Calculations on a P atom on the Si dangling-bond site, back-bonded to two Si and one O, near the HfSiO4/Si(001) interface (0.7 Å below the upper HfSiO4/Si(001) interface (interface 1), in the Si) with HSE06 (remark: one site in one model; this method missed its lab check) yield a P-31 A_iso for the atom with the most unpaired spin in the -1 charge state of 172.1 MHz.
Calculations on P on the Si site of a Si dangling bond with back bonds to two C and one N, near the interface of nitrided SiO2 on (11-20) 4H-SiC (0.7 Å on the 4H-SiC side of interface 1) with HSE06 (remark: one site in one model; this method missed its lab check) yield a P-31 A_iso for the atom with the most unpaired spin in the +1 charge state of 1152.8 MHz.